First-principles data

At the scalar-relativistic CCSD(T) level, an isolated pair of neutral Ge and Kr atoms (lowest electronic state found, head-on collision, by centre-of-mass energy) (remark: not checked against measurements) shows a r_min at 1000 eV of 0.610 Å and a r_min at 3000 eV of 0.4234 Å.
According to RPBE//rev-vdW-DF2, SiCl3F adsorbed on Co/Si-terminated CoSi(100) (remark: the same calculation in rev-vdW-DF2 missed its lab check) has an adsorption energy ΔE_ads (exothermic negative) of 0.27 eV and an energy of formation from HF(g), SiH4(g), HCl(g) and H2(g) of -2.95 eV.